YZn2Ga (P63/mmc) / r2SCAN / perceptual lightness L*: 84 / CIELAB red-green coordinate a*: -1 / b* coordinate in CIELAB colour space: 3 / C*: 4